DFT results

| crystal | space group | functional | energy difference ΔE with respect to the C2/m phase [meV/atom] |
|---|---|---|---|
| cubic TiO2 | Fm-3m | GFN1-xTB (tight binding) | 374.6 |